Computed values

AgMgGaTe₃ [Cm]; r²SCAN+rVV10 and r²SCAN; elastic constant (C11) 73.1 GPa; elastic constant (C12) 28.8 GPa; elastic constant (C13) 35.4 GPa; elastic constant (C22) 65.4 GPa; elastic constant (C23) 34.7 GPa; elastic constant (C33) 64.2 GPa